Simulation summary

An O atom (bonded to 1 In, 1 Ga and 1 Zn at 1.80 to 2.12 Å) in amorphous InGaZnO4 of low density (5.24 g/cm³) (defect-free, quenched sample 5) was studied in LAK on r2SCAN geometries (remark: such values missed their lab check; a learned potential made the glass), where its C_Q (e²qQ/h) of ¹⁷O equals 5.09 MHz.

C on Si's site at the extrinsic stacking fault on (111) in Si [Fd-3m] (charge 0) was studied in HSE06 on r2SCAN geometries (VASP) (remark: not checked against measurements), where its E_seg at the site nearest the fault plane, negative for binding equals 0.018 eV and its minimum segregation energy among sites near the fault, negative if attractive equals 0.000 eV.

the gas-phase reaction TiI4 + SiH4 → TiHI3 + SiH3I was studied in transition-state theory on ωB97M(2)//PBE0-D3(BJ) (remark: not checked against measurements; the saddle lies below the separated products), where its log10 of the rate per molecule in s⁻¹ at a co-reactant partial pressure of 100 Pa and 200 °C equals -10.6, its log10 of the rate per molecule in s⁻¹ at a co-reactant partial pressure of 100 Pa and 300 °C equals -8.2 and its log10 of the rate per molecule in s⁻¹ at a co-reactant partial pressure of 100 Pa and 400 °C equals -6.6.

Within HSE06 on r2SCAN+rVV10 geometries, a (001)-oriented TiO₂/SnO₂ superlattice in the rutile structure (2/1 cation-layer stacking, stress-free) (remark: not checked against measurements; the rutile cell can't hold a distortion that may lower it) is found to have a relative energy vs. 0.667 rutile TiO₂ + 0.333 rutile SnO₂ of 86.2 meV per formula unit.

Within PBEsol on rescaled r2SCAN geometries (VASP), N interstitial at the (111) ISF in Al [Fm-3m, no. 225] (relative to the most stable bulk site) (remark: not checked against measurements) is found to have a site energy at 0.8 Å from the fault center with 4 Al neighbors of -0.040 eV.

Within rev-vdW-DF2, the transfer of one O atom from adsorbed CH₃NC(CH₃)(O)NCH₃ to the Ni(111) surface to leave adsorbed Me-amd (Me-amd: N,N'-dimethylacetamidinate) (remark: this method missed its lab check) is found to have an activation energy from the adsorbed reactant of 0.37 eV.

gaseous TaHF4 (name: tetrafluorohydridotantalum) was studied in ωB97M-V//ωB97X-D3(BJ), where its H 1s character of the orbital vacated on vertical ionization equals 47 %, its F 2p character of the orbital vacated on vertical ionization equals 21 %, its Ta 5d character of the orbital vacated on vertical ionization equals 19 %, its Ta 6s character of the orbital vacated on vertical ionization equals 8 % and its root-mean-square orbital radius r_rms of the electron removed by vertical ionization equals 1.5 Å.

The band of the rock of SiH2 bonded to I and O (mixed with the skeletal bend at SiH2 bonded to I and O; twist of SiH2 bonded to I and O; one mode per cell) at the reacting site after the step O-H* + SiH2I2 → O-SiH2I* + HI on SiO₂ (amorphous, surface OH: 4.1 nm⁻²) (1.5 nm² per periodic cell) was studied in GGA-PBEsol (remark: not checked against measurements; one small patch, and a learned potential made the glass; the product may have lower forms; rough, from few k-points), where its absolute IR intensity A per cell (E ∥ surface, both directions summed) equals 9.0 km/mol.

the (0001) generalized stacking fault at a displacement of ½ × 1/3[1-100] in random hcp Ru₀.₈₃₃Mo₀.₁₆₇ (before any segregation) was studied in PBEsol on r2SCAN geometries (remark: not checked against measurements), where its γ_GSF equals 860 mJ/m².

Within HSE, a F interstitial defect adjacent to a P-for-N substitution in GaN (energetically preferred configuration in each charge state) (remark: not checked against measurements) is found to have a Fermi level above EV at which the stable charge state changes between +3 and +1, for a hydrostatic volume change of -1.5% of 0.936 eV, a Fermi level above EV at which the stable charge state changes between +3 and +1, for a hydrostatic volume change of +1.5% of 1.017 eV, a (+3/+1) charge transition level above the VBM at -2% biaxial strain in the (001) plane of 0.693 eV, a (+3/+1) charge transition level above the VBM at +2% biaxial strain in the (001) plane of 1.119 eV, a Fermi level above EV at which the stable charge state changes between +3 and +1, for the lowest-energy defect orientation at -1% strain under uniaxial stress along [100] of 0.903 eV and a Fermi level above EV at which the stable charge state changes between +3 and +1, for the lowest-energy defect orientation at +1% strain under uniaxial stress along [100] of 1.015 eV.

The etch step *RuO + *F → RuOF(g) (the Ru is an adatom, and takes F from the terrace) on Ru(0001) with 8.9×10¹⁴ cm⁻² F adsorbed on the terrace (1.01 nm² slab cell) was studied in r2SCAN+rVV10 (remark: not checked against measurements; a structure isn't fully relaxed), where its Ea from the initial state of the path equals 0.02 eV and its reverse barrier height referenced to the adsorbed products equals 1.10 eV.

Within GGA-PBEsol, 6-atom tungsten cluster on the (0001) surface of titanium (unreacted adsorbed state) (remark: the same calculation in r2SCAN+rVV10 missed its lab check; rests on an intact structure that is metastable against reacting with the surface; the program warned about an electronic state; the slab's magnetism may be an artefact) is found to have an energy of the heaped or upright form less the flat-lying form of 0.47 eV.

The etch step (*N)2(*NH)SiF + H2O(g) → (*N)2SiF(OH)···*NH2 (H2O adding across the Si-N back bond (to *NH)) on OH/NH-terminated β-Si₃N₄(0001) (6.0 OH/nm², 6.0 NH/nm²) (A_cell = 1.50 nm²) was studied in r2SCAN+rVV10 (remark: the surface is metastable, as it has a lower form), where its Δμ⊥ per cell (initial surface → TS, outward positive) equals 0.22 e Å and its dipole change Δμ per cell along the outward surface normal (adsorbed-product state minus starting surface) equals 0.11 e Å.

SOCl₂/hydroxylated m-HfO₂(-111), OH density 2.3 nm⁻² terminal and 2.3 nm⁻² bridging (coverage 0.76 per nm², reacted: split into SOCl (on Hf and O) and Cl (on Hf), 1 S-Cl bond opened) was studied in r2SCAN+rVV10 (remark: not checked against measurements; other products may be lower), where its E_ads for reactive adsorption from the gas phase (negative if exothermic) equals -2.65 eV.

Within HSE06 on r2SCAN geometries, the (10-10) IDB* in BeO [P6₃mc, no. 186] (image separation of 30 Å) (remark: not checked against measurements) is found to have a computed decrease in band gap of 0.052 eV, a valence band maximum relative to that of the perfect crystal of 0.047 eV, a CBM shift relative to the perfect crystal of -0.005 eV and a computed Eg without the fault of 9.564 eV.

A Fe-for-Zn substitution in ZnSe was studied in DD-RSH-CAM (remark: this method missed its lab check), where its highest stable charge state equals 1 e and its lowest thermodynamically stable charge state equals 0.00 e.